We ran r²SCAN+D3(BJ) on a sheet of MoReS3Te (space group Pmn21) (2 layers) (remark: doubtful: the differences between the cells may be largely numerical noise or rounding) and found that its density of states within about 0.2 eV of the Fermi level is 0.578 states/eV per atom.
When FeSc2Mg(110) (space group P4/mmm, #123) (6.6 Å film) is calculated with DFT (PBEsol), the density of states within about 0.2 eV of the Fermi level is 1.320 states/eV per atom.
We ran HSE12s on a thin film exposing the (0001) face of CoRh2 (about 13 Å thick ({111} on the underlying cubic axes), with Ir for the outermost Rh) and found that its density of states within about 0.2 eV of the Fermi level is 0.517 states/eV per atom, its spin polarisation near the Fermi level is -51.63 % and its largest spin moment on one atom is 2.434 μB.
We ran DFT (r2SCAN) on the (001) surface of Rh3Ni2CuAl6 (space group C2/m) (18.7 Å film) and found that its density of states within about 0.2 eV of the Fermi level is 0.417 states/eV per atom.
When a (11-20) film of BaRhTeO6 (about 8 Å thick (on the ordered crystal's own axes), with S for the outermost O) is calculated with hybrid DFT (HSE06), the density of states within about 0.2 eV of the Fermi level is 0.200 states/eV per atom, the spin polarisation near the Fermi level is 100 % and the largest spin moment on one atom is 0.264 μB.
When Sn6AuNi(10-10) (space group R-3, #148) (5.5 Å film) is calculated with hybrid DFT (HSE06) (remark: doubtful), the density of states within about 0.2 eV of the Fermi level is 0.392 states/eV per atom.
We ran DFT-LDA on the (100) surface of LaZnAl (space group C2/m) (7.6 Å film) and found that its density of states within about 0.2 eV of the Fermi level is 0.869 states/eV per atom.
When YLaBC2 (space group I4mm, #107) is calculated with DFT (PBEsol), the density of states within about 0.2 eV of the Fermi level is 0.291 states/eV per atom, the elastic constant C11 is 212.8 GPa, the elastic constant C12 is 83.80 GPa, the elastic constant C13 is 16.77 GPa, the elastic constant C33 is 313.1 GPa and the elastic constant C44 is -10.74 GPa.
We ran DFT (PBEsol) on Au4VHf(101) (space group P4/mmm, #123) (6.4 Å film) and found that its density of states within about 0.2 eV of the Fermi level is 0.665 states/eV per atom and its largest spin moment on one atom is 0.000 μB.
We ran OFR2 on YRh2As2 (space group P4/nmm) and found that its density of states within about 0.2 eV of the Fermi level is 0.603 states/eV per atom.
When CeRuAsO (space group P4/nmm) is calculated with OFR2, the density of states within about 0.2 eV of the Fermi level is 0.884 states/eV per atom, the spin polarisation near the Fermi level is 69.31 % and the largest spin moment on one atom is 0.622 μB.
We ran DFT (r2SCAN) on orthorhombic MoB(100) (6.3 Å film) and found that its density of states within about 0.2 eV of the Fermi level is 0.583 states/eV per atom.
We ran BEEF-vdW on PtTa(110) (space group P4/mmm, #123) (17.8 Å film) and found that its density of states within about 0.2 eV of the Fermi level is 0.730 states/eV per atom.
When the (110) surface of TiRu2Al (space group P4/mmm) (8.5 Å film) is calculated with DFT (PBEsol), the density of states within about 0.2 eV of the Fermi level is 0.695 states/eV per atom.
When AlCo2Si(110) (space group Fm-3m, #225) (7.9 Å film) is calculated with WC, the density of states within about 0.2 eV of the Fermi level is 0.529 states/eV per atom and the largest spin moment on one atom is 0.000 μB.
We ran DFT-LDA on the (001) surface of Ni4CuSe8 (space group F-43m) (14.8 Å film) and found that its density of states within about 0.2 eV of the Fermi level is 0.619 states/eV per atom.
When a thin film exposing the (110) face of CaP3 (about 11 Å thick) is calculated with vdW-DF2, the density of states within about 0.2 eV of the Fermi level is 0.410 states/eV per atom.
We ran HISS on ZnSc2N(001) (space group Cmcm, #63) (6.6 Å film) and found that its density of states within about 0.2 eV of the Fermi level is 0.637 states/eV per atom.
We ran WC on GaNiV4(010) (space group Cmmm, #65) (12.4 Å film) and found that its density of states within about 0.2 eV of the Fermi level is 1.172 states/eV per atom.
We ran HISS on the (10-10) surface of D019 WIr3 (space group P63/mmc) (19.0 Å film) (remark: doubtful) and found that its density of states within about 0.2 eV of the Fermi level is 0.460 states/eV per atom.
When Sc3SiN (space group P4/mbm) is calculated with DFT (PBEsol), the density of states within about 0.2 eV of the Fermi level is 0.759 states/eV per atom, the shear modulus (Hill average) is 78.35 GPa, the Young's modulus (Hill average) is 194.8 GPa, the elastic constant C11 is 233.6 GPa, the elastic constant C12 is 76.83 GPa and the elastic constant C13 is 74.54 GPa.
We ran DFT (PBEsol) on the (100) surface of Sc2HfGe2 (space group P4/mbm) (14.2 Å film) and found that its density of states within about 0.2 eV of the Fermi level is 1.212 states/eV per atom.
We ran DFT (r2SCAN) on the (001) surface of Pt2Cu3 (space group P42/m) (7.6 Å film) and found that its density of states within about 0.2 eV of the Fermi level is 0.695 states/eV per atom.
We ran BEEF-vdW on Sn6CuCo(10-10) (space group R-3, #148) (7.0 Å film) and found that its density of states within about 0.2 eV of the Fermi level is 0.507 states/eV per atom.